Simulation summary

formula & space group & theory & mean atomic volume [Å³/atom] \\
\hline
ZnCd$_3$Sc$_2$Mg$_2$ & P-4m2, No. 115 & HSE06 & 20.4 \\